First-principles data

Within DFT (PBE), ScZnTlC2 in P-4m2 is found to have a formation enthalpy of 0.68 eV atom⁻¹.

BeCd₂Se₂Te in P3m1, #156 was studied in PET-OMAD-S (machine-learned potential), where its formation enthalpy equals -0.50 eV atom⁻¹.

GaAlB₂N₄ in Cm, #8 was studied in SevenNet-0 (machine-learned potential), where its formation enthalpy equals -0.79 eV atom⁻¹.

lead tin sulfide (PbSn₄S₅) in I4/mmm, #139 was studied in SCAN, where its formation enthalpy equals -0.43 eV atom⁻¹.

Within PBE+D3(BJ), zinc lead oxide (ZnPb₃O₄) in I4mm, #107 is found to have a formation enthalpy of -1.08 eV atom⁻¹.

Within r2SCAN meta-GGA, Sr2ZrTiO6 in P4/mcc (remark: doubtful: it includes the strain energy of another functional's geometry) is found to have a formation enthalpy of -3.53 eV atom⁻¹.

cesium rubidium thallium chloride (CsRbTl₂Cl₆) in F4̄3m, #216 was studied in DFT (PBEsol), where its formation enthalpy equals -1.34 eV atom⁻¹.

Within r2SCAN meta-GGA, wurtzite magnesium selenide in P6₃mc, #186 is found to have a formation enthalpy of -1.48 eV atom⁻¹. Experiment gives MgSe (phase not stated) a formation enthalpy of -65.2 kcal/mol (298 K).